formula & case & method & remark & contribution of nickel 4s atomic orbitals to the molecular orbital holding the excess electron in the relaxed anion [%] & contribution of carbon 2p atomic orbitals to the molecular orbital holding the excess electron in the relaxed anion [%] & contribution of carbon 2s atomic orbitals to the molecular orbital holding the excess electron in the relaxed anion [%] & contribution of nickel 3d atomic orbitals to the molecular orbital holding the excess electron in the relaxed anion [%] & portion of the geometry-optimised anion's extra-electron orbital falling outside the shells occupied in the free atoms [%] & rms radius of the added electron's orbital at the anion equilibrium geometry [Å] \\
\hline
gaseous NiMe & name: methylnickel & ωB97M-V//ωB97X-D3(BJ) & a ground state's spin is unsure & 44 & 14 & 5 & 5 & 31 & 2.7 \\